Calculated properties

* monoclinic CoSi3P3 (Cm, No. 8), (001) slab, NM calculation: r2SCAN (remark: may be polar) surface energy σ 1.41 J/m^2
* hexagonal Li2B6C15N3 (P-62m, No. 189): r2SCAN B0 128 GPa
* trigonal LiSbTeO6 (P-31c, No. 163): r2SCAN net magnetization 0.00 μB per atom
* PbO (P4/nmm), (001) surface: HSE06, as a correction to r2SCAN HSE06 ionization potential 4.51 eV, electron affinity χ calculated with HSE06 2.27 eV
* monoclinic SnPbCa2Si2O10 (P21/c, No. 14), (100) slab: r2SCAN ionization potential 6.84 eV
* monoclinic TcHg7Mg7LiSe8S8 (Pm, No. 6): r2SCANh calculated bandgap energy 0.82 eV
* MgCdGe2N4 (Pc), (010) surface, against: water: band alignment (HSE06, as a correction to r2SCAN+rVV10) HSE06 driving force for photocatalytic H₂ evolution at pH 7 0.76 eV, depth of the valence band edge below the water oxidation level at pH 7 with the HSE06 hybrid functional 1.07 eV, lesser of the H₂ and O₂ evolution margins in neutral water at the lowest-energy facet with the HSE06 hybrid functional 0.76 eV
* Li2CaLuMgAlN4 (P21/c): r2SCAN average volume per atom 11.3 Å³ per atom